{"formula": "Sr4Ir4TlCdSi2", "sg": "No. 107", "xc": "r2SCAN+SOC", "formation energy [eV per atom]": -0.50}
{"formula": "Ta2NbGe2", "sg": "No. 127", "xc": "MS-PBEl", "formation energy [eV per atom]": -0.38}